## CaTeO3 (P21/m, No. 11)
DFT (PBEsol) results
⟨d⟩ from the Ca site to its 7 NNs: 2.530 Å

## SrCaZrPtO6 (Pmmm, No. 47)
SCAN results
remark: doubtful: it includes the strain energy of another functional's geometry
formation energy per atom: -2.65 eV per atom

## Hf2TiNb3N6 (P3m1), +1.5% uniaxial strain along [11-20]
DFT (LDA) results
average DOS within approximately ±0.4 eV of the Fermi level: 0.405 states/eV per atom
strain-induced change in total energy: 2.418 meV/atom
uniaxial normal stress (compression negative): 5.210 GPa

## Li2AuBi (F-43m, No. 216)
DFT (PBEsol) results
formation energy per atom: -0.47 eV per atom

## LiCr2InF8 (I422, No. 97), moments aligned ferromagnetically
revPBE results
magnetic moment per atom: 0.67 μB/atom

## CdMg2As2 (P-3m1, No. 164)
MACE-MPA-0+D3(BJ) (machine-learned potential) results
remark: doubtful: the cell is unstable against strain in DFT
elastic modulus C11: 80.75 GPa
elastic modulus C12: 67.05 GPa
elastic modulus C13: 43.17 GPa
elastic modulus C33: 83.77 GPa
elastic modulus C44: 3.44 GPa

## InGaSb2 (P3m1, No. 156)
PET-OMat-S (machine-learned potential) results
elastic modulus C44: 17.76 GPa
Poisson's ratio (Voigt–Reuss–Hill average): 0.273
empirically estimated Vickers hardness: 3.164 GPa
isotropic aggregate VP: 3.549 km s⁻¹
vt (polycrystal): 1.983 km s⁻¹
θD from elastic constants: 204.2 K

## LaTiSc2O6 (P-3m1)
SevenNet-0 (machine-learned potential) results
formation energy per atom: -3.21 eV per atom